V10MnCuSi4 (space group I-42m, No. 121) was studied in r2SCAN, where its energy of mixing from V5MnSi2 and V5CuSi2 in the P-4m2 structure equals -12.94 meV/atom.